First-principles data

Crystal; Case; Theory; Remark; Electron binding energy of occupied level 7, numbered downward from the highest with degenerate levels taken together [eV]; Electron binding energy of occupied level 8, numbered downward from the highest with degenerate levels taken together [eV]; Electron binding energy of occupied level 9, numbered downward from the highest with degenerate levels taken together [eV]; Electron binding energy of occupied level 10, numbered downward from the highest with degenerate levels taken together [eV]
gaseous CuCl(CO); name: carbonylchlorocopper; G0W0@ωB97X-D3(BJ)//ωB97X-D3(BJ); not checked against measurements; 18.2; 21.1; 23.3; 37.3